formula  symmetry  system  theory  remark  result
CaBa3(110) surface  P4/mmm  6.8 Å film  HSE06 hybrid DFT  -  calculated band gap 0.00 eV
GaIn2ScN4  C2/m  substitutional aluminum on the gallium site (AlGa), 1 in 6  HSE06 hybrid DFT  -  calculated widest gap near the Fermi level 2.065 eV; calculated gap between filled and empty levels 2.065 eV
CuAu-ordered CuInS2  P-4m2  Pb substituting for In, 1 in 8  r2SCAN+rVV10  -  substitution energy 1.52 eV
TiBi2CaO6  R3  -  r2SCAN+rVV10  -  calculated widest gap near the Fermi level 3.348 eV; calculated gap between filled and empty levels 3.348 eV
Zn2MnO3  Cc  neutral manganese monovacancy (VMn), 36-atom cell  r2SCAN meta-GGA  -  mean outward shift of the defect site's first shell of neighbours 0.207 Å; largest shift of a host atom 0.352 Å
Zn3CaF8  Cm  neutral fluorine monovacancy (VF) (site 2 of 8), 36-atom cell, from the pure elements  HSE06 hybrid DFT  -  defect formation energy 5.59 eV
pyrite-type GeN2  Pa-3  substitutional sulfur on the nitrogen site (SN), 1 in 16  HSE06 hybrid DFT  -  calculated widest gap near the Fermi level 2.570 eV; calculated gap between filled and empty levels 0.000 eV
Zn2Ag5Mg5  C2/m  -  r2SCAN meta-GGA  -  lattice constant a 7.924 Å; lattice constant b 4.586 Å; lattice constant c 12.24 Å
LaAlS3  R-3c  -  PET-MAD-S 1.6 (machine-learned potential)  doubtful: the cell and its end members may not have kept one structure  energy of mixing from La2S3 and Al2S3 in the R-3c structure -5.171 meV/atom
BaAuAl6  P4/mmm  -  r2SCAN+SOC  -  density of states within about 0.4 eV of the Fermi level 0.238 states/eV per atom
CuRu4Ti5  P4/m  neutral ruthenium monovacancy (VRu), 30-atom cell  r2SCAN meta-GGA  -  density of states within about 0.4 eV of the Fermi level 0.633 states/eV per atom
InCuAuHf(110) surface  F-43m  9.2 Å film  r2SCAN+SOC  -  work function 4.59 eV
Mg4Te3SO16  P-43m  -  SCAN0  -  onset of strong absorption (10 per μm) 6.995 eV; reflectance at 589 nm 2.493 %; refractive index at 589 nm 1.375; extinction coefficient at 589 nm 0.000; refractive index at 193 nm 1.596; extinction coefficient at 193 nm 0.033
YPdAuAg  I-4m2  (100) surface, 4.2 Å film  r2SCAN+SOC  -  calculated band gap 0.00 eV
Al3InP2Sb2  P3m1  neutral aluminum monovacancy (VAl) (next to 4 Sb), 32-atom cell  DFT-LDA  -  calculated gap between filled and empty levels 0.000 eV
Cd4Hg3SeTe6  P1  Sb substituting for Te (site 3 of 6), 1 in 12  DFT (PBEsol)  -  substitution energy 1.29 eV